Computed values

We ran DFT-PBEsol on chemical (antisite) disorder in osmium monosilicide [Pm3̄m] (long-range order parameter 0.75, where 1 is ordered and 0 random) (remark: the lattice partly rebuilt itself on relaxing) and found that its shortest distance from Os to the nearest Os is 2.51 Å, its shortest distance from Os to the nearest Si is 2.27 Å and its shortest distance from Si to the nearest Si is 2.23 Å.